First-principles data

At the HSE06 level, the Si_Ga–Cd_Ga complex in hexagonal gallium(III) nitride shows a M_tot (q = +1) of 1 μB and a M_tot (q = 0) of 0 μB. At the HSE06 level, the Sn_Hf–C_O complex in baddeleyite-type hafnia (remark: the host may rearrange around C_O–Sn_Hf(+6); C_O–Sn_Hf(+6) may not be converged) shows a M_tot (q = +6) of 0 μB. At the HSE06 level, the Se_As–Be_Ga complex in zinc-blende gallium(III) arsenide shows a M_tot (q = 0) of 0 μB. According to HSE06, the Nb_Ti–Mg_Ti complex in anatase titania has a M_tot (q = -1) of 0 μB.